MS2 predicts that ordered In0.5Ga0.25Al0.25N (No. 156) (-1% biaxial strain in the (0001) plane) has a hole effective mass (harmonic mean over directions) of 0.279 m0.
rVV10 predicts that SnHfS4 (No. 156) (on the lattice of SnPtS4) has a hole effective mass (harmonic mean over directions) of 0.510 m0.
GGA-PBEsol gives MgSc2O4 (No. 227) a hole effective mass (harmonic mean over directions) of 1.137 m0.
r²SCAN+D3(BJ) predicts that HfS2 (No. 164) (on the lattice of HfSe2) has a hole effective mass (harmonic mean over directions) of 0.983 m0.
PBEsol+D3(BJ) gives LaSO (No. 64) (+0.75% uniaxial strain along [100]) (remark: doubtful) a hole effective mass (harmonic mean over directions) of 0.853 m0.
PBE+D3 predicts that ordered Mg0.5Zn0.5O (No. 12) (-1.2% uniaxial strain along [100]) (remark: doubtful) has a hole effective mass (harmonic mean over directions) of 0.936 m0.
LDA predicts that cubic Na2WO4 (+0.8% biaxial strain in the (001) plane) has a hole effective mass (harmonic mean over directions) of 4.269 m0.
GGA-PBEsol predicts that ordered Sc0.6Ga0.2Al0.2N (No. 8) (on the lattice of In3GaAlN5) (remark: doubtful) has a hole effective mass (harmonic mean over directions) of 0.720 m0.
LDA predicts that HfZr2O6 (No. 164) has a hole effective mass (harmonic mean over directions) of 0.697 m0.
PW91 gives CSn2SiO8 (P3m1) a hole effective mass (harmonic mean over directions) of 2.700 m0.
SCAN gives Ga5AlN6 (P31m) a hole effective mass (harmonic mean over directions) of 0.487 m0.
rev-vdW-DF2 gives GeBi2Sb2Te7 (No. 156) (-1.5% biaxial strain in the (0001) plane) a hole effective mass (harmonic mean over directions) of 0.065 m0, a strain energy of 3.203 meV/atom and a mean in-plane stress σ_∥ (positive = tensile) of -1.055 GPa.
GGA-PBEsol gives Al6P5As (C222) a hole effective mass (harmonic mean over directions) of 0.324 m0.
optB86b-vdW predicts that In3AlGa2P6 (P31m) has a hole effective mass (harmonic mean over directions) of 0.244 m0.
SCAN predicts that Pb3SnTi2O9 (No. 25) (remark: doubtful) has a hole effective mass (harmonic mean over directions) of 0.572 m0.
LDA predicts that Na3H6TaO7 (No. 146) (+2.4% biaxial strain in the (0001) plane, other dimensions held) (remark: doubtful) has a hole effective mass (harmonic mean over directions) of 5.385 m0.